GeSiO4 in P321, -1% biaxial strain in the (0001) plane | PBEsol | volume per atom 16.5 Å³/atom
gold monobromide, 2D sheet | r²SCAN | E_vac − E_CBM 3.15 eV